Calculated properties

formula	space group	system	theory	remark	result
hafnium zirconate	Pc, No. 7	La dopant on a Zr site adjacent to a La dopant on a Zr site, polar orthorhombic phase, Hf and Zr in alternate (001) planes, charge -1, spin 1/2, about C1 symmetry, nucleus: Hf with 7 O at 1.98 to 2.30 Å, 3.97 Å from the atom with the most spin	r²SCAN on HSE06 geometries	this charge is never the stable one	net spin on the atom (in its Voronoi cell) 0.006 electrons
zinc-blende InP	F-43m	Sn on In's site next to a vacancy of P, charge +1, spin 1/2, about Cs symmetry, nucleus: In with 4 P at 2.55 to 2.57 Å, 7.22 Å from the atom with the most spin	DD-PBE0 on HSE06 geometries	this charge is never the stable one	net spin on the atom (in its Voronoi cell) 0.007 electrons
rutile tin(IV) oxide	-	Al dopant on a Sn site adjacent to an Al dopant on a Sn site, charge 0, spin 1, about C1 symmetry, nucleus: Al with 6 O at 1.84 to 2.12 Å, part of the defect, 2.12 Å from the atom with the most spin	DD-PBE0 on HSE06 geometries	-	net spin on the atom (in its Voronoi cell) -0.013 electrons
α-Al2O3	R-3c	Hf on Al's site next to interstitial O, charge +2, spin 1/2, about C1 symmetry, nucleus: Hf with 7 O at 1.98 to 2.45 Å, part of the defect, 2.45 Å from the atom with the most spin	DD-PBE0 on HSE06 geometries	-	net spin on the atom (in its Voronoi cell) -0.003 electrons
beta-trisilicon tetranitride	-	Ag interstitial, charge -2, spin 1/2, about Cs symmetry, nucleus: Ag with 6 N at 2.55 to 2.89 Å and 5 Si at 2.63 to 2.92 Å, part of the defect, 2.7 Å from the atom with the most spin	HSE06	this charge is never the stable one	net spin on the atom (in its Voronoi cell) 0.152 electrons; net s spin on the atom (in its PAW sphere) 0.054 electrons; net d spin on the atom (in its PAW sphere) -0.001 electrons
hafnon (hafnium(IV) silicate)	-	Cu dopant on a Hf site, charge -1, spin 1, about C2v symmetry, nucleus: Cu with 6 O at 1.99 to 2.18 Å, part of the defect and with the most spin	DD-PBE0 on HSE06 geometries	-	net spin on the atom (in its Voronoi cell) 1.108 electrons
monoclinic HfO2	P21/c	Nb on Hf's site next to Sn on Hf's site, charge 0, spin 1/2, about C1 symmetry, nucleus: Nb with 7 O at 1.98 to 2.27 Å, part of the defect and with the most spin	r²SCAN on HSE06 geometries	-	net spin on the atom (in its Voronoi cell) 0.723 electrons
zinc-blende SiGe	-	Ag dopant on a Si site, an ordered alloy, charge +1, spin 1, about Cs symmetry, nucleus: Ge with 4 Si at 2.40 Å, 3.84 Å from the atom with the most spin, mean of 2 alike	HSE06	-	net spin on the atom (in its Voronoi cell) 0.034 electrons; net s spin on the atom (in its PAW sphere) 0.002 electrons; net p spin on the atom (in its PAW sphere) 0.020 electrons; net d spin on the atom (in its PAW sphere) 0.001 electrons
wurtzite gallium mononitride	-	Ca dopant on a Ga site adjacent to an In dopant on a Ga site, charge +1, spin 1, about Cs symmetry, nucleus: Ga with 4 N at 1.93 to 1.95 Å, 4.67 Å from the atom with the most spin, mean of 2 alike	DD-PBE0 on HSE06 geometries	-	net spin on the atom (in its Voronoi cell) 0.004 electrons
Si2N2O	Cmc21	C on N's site next to C on N's site, charge 0, spin 1, about C1 symmetry, nucleus: Si with 1 O at 1.62 Å, 1 N at 1.72 Å and 2 C at 1.81 to 1.82 Å, 1.82 Å from the atom with the most spin	PBEsol on HSE06 geometries	-	net spin on the atom (in its Voronoi cell) 0.035 electrons
3C-SiC	F-43m	Au on Si's site, 3C polytype, charge -2, spin 1/2, about Cs symmetry, nucleus: Au with 4 C at 2.14 to 2.15 Å, part of the defect, 2.14 Å from the atom with the most spin	DD-PBE0 on HSE06 geometries	-	net spin on the atom (in its Voronoi cell) 0.229 electrons
diamond cubic Si	Fd-3m	Se on Si's site next to Sn on Si's site, charge +1, spin 1/2, about C3v symmetry, nucleus: Si with 3 Si at 2.34 Å and 1 Se at 2.51 Å, with the most spin, mean of 3 alike	PBEsol on HSE06 geometries	probably depends on the cell's size	net spin on the atom (in its Voronoi cell) 0.100 electrons
diamond-cubic germanium	-	In on a lattice site adjacent to S on a lattice site, at the measured lattice, charge 0, spin 1/2, about C3v symmetry, nucleus: Ge with 4 Ge at 2.45 to 2.46 Å, 9.8 Å from the atom with the most spin, mean of 3 alike	DD-PBE0 on HSE06 geometries	the cell is far too small for this state; sensitive to the k-mesh	net spin on the atom (in its Voronoi cell) 0.004 electrons
c-boron nitride	-	Co dopant on a B site, charge 0, spin 1, about Cs symmetry, nucleus: Co with 4 N at 1.77 to 1.79 Å, part of the defect and with the most spin	PBEsol on HSE06 geometries	-	net spin on the atom (in its Voronoi cell) 1.363 electrons
monoclinic ZrO2	P21/c	W on Zr's site, charge +1, spin 1/2, about C1 symmetry, nucleus: Zr with 7 O at 2.04 to 2.27 Å, 3.33 Å from the atom with the most spin	DD-PBE0 on HSE06 geometries	-	net spin on the atom (in its Voronoi cell) 0.001 electrons
ZrSiO4	I41/amd	F on O's site, charge 0, spin 1/2, about Cs symmetry, nucleus: Zr with 8 O at 2.12 to 2.31 Å, 3.63 Å from the atom with the most spin	DD-PBE0 on HSE06 geometries	this charge is never the stable one	net spin on the atom (in its Voronoi cell) 0.008 electrons
cubic Y2O3	Ia-3	Zr on Y's site next to Zr on Y's site, charge -1, spin 1/2, on the Y site with 6 O at a mean 2.28 Å and the Y site with 6 O at a mean 2.28 Å, about C1 symmetry, nucleus: Y with 6 O at 2.25 to 2.36 Å, 3.76 Å from the atom with the most spin	r²SCAN on HSE06 geometries	-	net spin on the atom (in its Voronoi cell) 0.062 electrons
low quartz (silicon(IV) oxide)	-	Hf dopant on a Si site adjacent to a Sn dopant on a Si site, charge -1, spin 1/2, about C1 symmetry, nucleus: Si with 4 O at 1.59 to 1.64 Å, 3.03 Å from the atom with the most spin	DD-PBE0 on HSE06 geometries	a lower, rearranged state exists	net spin on the atom (in its Voronoi cell) 0.001 electrons
zinc-blende GaP	F-43m	Cd on Ga's site next to Mg on Ga's site, charge -1, spin 1/2, about Cs symmetry, nucleus: P with 4 Ga at 2.35 to 2.37 Å, 3.75 Å from the atom with the most spin, mean of 2 alike	DD-PBE0 on HSE06 geometries	-	net spin on the atom (in its Voronoi cell) 0.020 electrons
cubic diindium trioxide	-	N dopant on an O site adjacent to a Ti dopant on an In site, charge +1, spin 1/2, on the In site with 6 O at a mean 2.19 Å, about C1 symmetry, nucleus: Ti with 5 O at 1.90 to 2.19 Å and 1 N at 2.02 Å, part of the defect, 2.02 Å from the atom with the most spin	DD-PBE0 on HSE06 geometries	this charge is never the stable one	net spin on the atom (in its Voronoi cell) -0.028 electrons
diamond (carbon)	-	B on a lattice site adjacent to Be on a lattice site, charge 0, spin 1/2, about Cs symmetry, nucleus: C with 4 C at 1.53 to 1.56 Å, 2.43 Å from the atom with the most spin	r²SCAN on HSE06 geometries	probably depends on the cell's size	net spin on the atom (in its Voronoi cell) 0.028 electrons
wurtzite zinc monoxide	-	Ag dopant on a Zn site adjacent to a missing Zn atom, charge 0, spin 1/2, about Cs symmetry, nucleus: Zn with 4 O at 1.96 to 1.98 Å, 4.39 Å from the atom with the most spin, mean of 2 alike	PBEsol on HSE06 geometries	not a gapped ground state in this method	net spin on the atom (in its Voronoi cell) 0.003 electrons
zinc-blende GaAs	F-43m	As on Ga's site next to Sn on Ga's site, charge 0, spin 1/2, about Cs symmetry, nucleus: Sn with 4 As at 2.57 to 2.61 Å, part of the defect, 4.87 Å from the atom with the most spin	DD-PBE0 on HSE06 geometries	-	net spin on the atom (in its Voronoi cell) 0.006 electrons